crystal; symmetry; system; theory; result; experiment
wurtzite CdS; -; -; r2SCAN; "a-axis lattice constant 4.171 angstrom; c lattice constant 6.778 angstrom"; a = 4.137 Å (hexagonal)
MoN; P63/mmc; O substituting for N, 25% O; PBE; "a-axis lattice constant 2.842 angstrom; c lattice constant 11.72 angstrom; doped-site bond distance d_avg, averaged over the 6 nearest neighbours 2.302 angstrom; lattice volume change on a per-atom basis 1.756 %"; -
ordered Au3Sn0.5Ge0.5; #25; Sn-site Pb (Pb_Sn), 1 out of 4; PBEsol; "a-axis lattice constant 4.754 angstrom; b-axis length 6.173 angstrom; c lattice constant 4.925 angstrom; doped-site bond distance d_avg, averaged over the 12 nearest neighbours 3.021 angstrom; lattice volume change on a per-atom basis 1.174 %"; -
ordered CdSe0.625Te0.375; #8; Se-site Br (Br_Se) (site 1 of 5), 1 out of 10; PBEsol; "a-axis lattice constant 29.91 angstrom; b-axis length 4.448 angstrom; c lattice constant 7.696 angstrom; doped-site bond distance d_avg, averaged over the 4 nearest neighbours 2.891 angstrom; lattice volume change on a per-atom basis 1.937 %"; -
Ge2Sb2Se5; #8; -; PBEsol; "a-axis lattice constant 12.55 angstrom; b-axis length 5.651 angstrom; c lattice constant 8.902 angstrom; crystallographic density D_x 5.686 g cm⁻³; mean NN distance 2.631 angstrom; Sb–neighbour distance averaged over the 6 closest atoms 2.855 angstrom"; -
NbVN2; Pmm2; Sb substituting for Nb, 25% Sb; r2SCAN; "a-axis lattice constant 2.806 angstrom; b-axis length 2.874 angstrom; c lattice constant 4.965 angstrom; doped-site bond distance d_avg, averaged over the 6 nearest neighbours 2.298 angstrom; lattice volume change on a per-atom basis 2.720 %"; -
NbWSi4 (niobium tungsten silicide); #65; -; PBE; "a-axis lattice constant 4.603 angstrom; b-axis length 8.036 angstrom; c lattice constant 4.603 angstrom; crystallographic density D_x 7.590 g cm⁻³; mean NN distance 2.662 angstrom; shortest interatomic contact 2.661 angstrom"; -
NaCl-type YS; -; -; PBE; "a-axis lattice constant 5.526 angstrom; crystallographic density D_x 4.760 g cm⁻³; mean NN distance 2.763 angstrom; S–neighbour distance averaged over the 6 closest atoms 2.763 angstrom"; a = 5.49 Å, density 4.83 g/cm³
2H-WSe2; -; at a (0001) biaxial strain of +0.8%; PBE+D3(BJ); "a-axis lattice constant 3.307 angstrom; c lattice constant 12.75 angstrom"; unstrained WSe2 (2H, P63/mmc): a = 3.286 Å
AgI (silver iodide); #119; at a (001) biaxial strain of +3%; PBE; "a-axis lattice constant 4.827 angstrom; c lattice constant 6.313 angstrom"; -
ScAlIn2N4 (scandium aluminum indium nitride); #10; In-site Cd (Cd_In) (site 2 of 2), ε_biaxial = -1%, strain plane (001) in the ordered-cell basis, doping level 1/8; PBE; "a-axis lattice constant 5.469 angstrom; b-axis length 3.170 angstrom; c lattice constant 5.553 angstrom; doped-site bond distance d_avg, averaged over the 6 nearest neighbours 2.335 angstrom; lattice volume change on a per-atom basis 0.101 %"; -
In3Ga2P2As3; R3m; -; r2SCAN; "a-axis lattice constant 4.137 angstrom; c lattice constant 50.78 angstrom; crystallographic density D_x 5.102 g cm⁻³; mean NN distance 2.491 angstrom; shortest interatomic contact 2.360 angstrom"; -